Computed values

## monoclinic K₂Mn₂O₃ (P2₁/c)
r²SCAN results
ρ: 3.60 g/cm3
energy relative to competing phases: 24 meV/atom
E_coh: 4.10 eV atom⁻¹

## cubic BaLu₂O₄ (Fd-3m)
r²SCAN results
ρ: 7.81 g/cm3
energy relative to competing phases: 45 meV/atom
E_coh: 6.68 eV atom⁻¹

## SiHBr3·H2O (P1)
r²SCAN+D4 results
ρ: 2.81 g/cm3

## Mn6P2Se3 (R3m)
r²SCAN results
ρ: 5.20 g/cm3
energy relative to competing phases: 28 meV/atom
E_coh: 3.80 eV atom⁻¹

## cubic Sb₄Si₃S₁₂ (P23)
r²SCAN results
ρ: 2.19 g/cm3
energy relative to competing phases: 562 meV/atom
E_coh: 3.10 eV atom⁻¹

## orthorhombic Sc₃ZrAl₂Si₄ (Amm2)
GGA-PBE results
ρ: 3.75 g/cm3
energy relative to competing phases: 29 meV/atom
E_coh: 5.06 eV atom⁻¹
DOS at the Fermi level: 0.46 per eV per atom

## triclinic K₃P₇S₁₉ (P1)
r²SCAN results
ρ: 2.12 g/cm3
energy relative to competing phases: 40 meV/atom
E_coh: 3.30 eV atom⁻¹

## monoclinic CuC₄N₃ (C2/c)
r²SCAN+rVV10 results
ρ: 2.37 g/cm3
energy relative to competing phases: 512 meV/atom
E_coh: 5.67 eV atom⁻¹

## triclinic Cs₃₄Sr₇S₂₄ (P1)
r²SCAN results
ρ: 3.59 g/cm3
energy relative to competing phases: 37 meV/atom

## tetragonal ordered In₀.₂Al₀.₈As (I-4)
r²SCAN+rVV10 results
ρ: 4.19 g/cm3
energy relative to competing phases: 1 meV/atom
E_coh: 3.85 eV atom⁻¹

## monoclinic NaY₂FeO₆ (P2₁/c)
GGA-PBE results
ρ: 4.99 g/cm3
E_coh: 5.74 eV atom⁻¹

## (C2H8N)2(Br2)Cl2 (C2/m)
r²SCAN+rVV10 results
ρ: 1.89 g/cm3
energy relative to competing phases: 94 meV/atom
E_coh: 3.56 eV atom⁻¹

## tetragonal Sc₂Rh₂Ge (I4/mmm)
r²SCAN results
ρ: 6.42 g/cm3
energy relative to competing phases: 648 meV/atom
E_coh: 4.98 eV atom⁻¹
DOS at the Fermi level: 0.63 per eV per atom

## tetragonal KMo₂O₆ (P4/mmm)
r²SCAN+U results
ρ: 4.73 g/cm3
energy relative to competing phases: 77 meV/atom
DOS at the Fermi level: 0.11 per eV per atom

## cubic K₄SrU₃O₁₂ (Im-3m)
r²SCAN results
ρ: 5.80 g/cm3
energy relative to competing phases: -9 meV/atom
E_coh: 5.82 eV atom⁻¹

## tetragonal HoRu₂Si₂ (I4/mmm)
r²SCAN results
ρ: 8.58 g/cm3
energy relative to competing phases: -169 meV/atom
DOS at the Fermi level: 0.43 per eV per atom

## trigonal ThNi₅H₆ (P3m1)
r²SCAN results
ρ: 8.83 g/cm3
energy relative to competing phases: 55 meV/atom
E_coh: 3.85 eV atom⁻¹
DOS at the Fermi level: 0.26 per eV per atom

## Fe2IrPt (P4/mmm)
GGA-PBE results
ρ: 15.21 g/cm3
E_coh: 5.85 eV atom⁻¹
DOS at the Fermi level: 0.60 per eV per atom

## monoclinic RhSnS (P2₁/c)
r²SCAN+rVV10 results
ρ: 7.58 g/cm3
energy relative to competing phases: -14 meV/atom
E_coh: 4.76 eV atom⁻¹

## monoclinic GaMo₂O₆ (Pc)
r²SCAN+U results
ρ: 6.05 g/cm3

## hexagonal TlAg₃Te₂ (P-6)
GGA-PBE results
ρ: 8.15 g/cm3
energy relative to competing phases: 42 meV/atom
E_coh: 2.51 eV atom⁻¹
DOS at the Fermi level: 0.43 per eV per atom

## Cs2MnF5 (P4/mmm)
r²SCAN+U results
ρ: 3.97 g/cm3
energy relative to competing phases: -35 meV/atom

## monoclinic Tl₂Cu₂HfSe₄ (C2/m)
r²SCAN+rVV10 results
ρ: 8.37 g/cm3
E_coh: 4.14 eV atom⁻¹

## Cs2GeF6 (Fm-3m)
GGA-PBE results
ρ: 3.84 g/cm3
energy relative to competing phases: -101 meV/atom
E_coh: 4.11 eV atom⁻¹
experiment: density 4.1 g/cm³ (298 K)

## tetragonal RbBiFe₂O₅ (P4/mmm)
r²SCAN+U results
ρ: 6.76 g/cm3

## hexagonal IrBe₂ (P6₃/mmc)
GGA-PBE results
ρ: 11.80 g/cm3
E_coh: 5.32 eV atom⁻¹
DOS at the Fermi level: 0.68 per eV per atom

## CdSbS2Br (C2/m)
r²SCAN results
ρ: 4.97 g/cm3
energy relative to competing phases: -8 meV/atom
E_coh: 2.81 eV atom⁻¹

## triclinic H₅P₃O₅Cl₄ (P1)
r²SCAN+D3 results
ρ: 1.86 g/cm3

## GeC4F3 (P1)
r²SCAN+rVV10 results
ρ: 3.22 g/cm3
energy relative to competing phases: 57 meV/atom
E_coh: 5.87 eV atom⁻¹
DOS at the Fermi level: 0.01 per eV per atom

## hexagonal LiCu₂Sn (P6₃/mmc)
r²SCAN results
ρ: 7.00 g/cm3
energy relative to competing phases: 15 meV/atom
E_coh: 3.34 eV atom⁻¹
DOS at the Fermi level: 0.21 per eV per atom

## triclinic ScSi₂O₄(OH)₃ (P1)
r²SCAN+rVV10 results
ρ: 2.30 g/cm3
E_coh: 5.59 eV atom⁻¹

## hexagonal iron(III) oxide (Fe₂O₃) (P6₃/mmc)
r²SCAN+U results
ρ: 4.95 g/cm3
energy relative to competing phases: 103 meV/atom
experiment: Fe2O3 (hexagonal, R-3c): density 5.24 g/cm³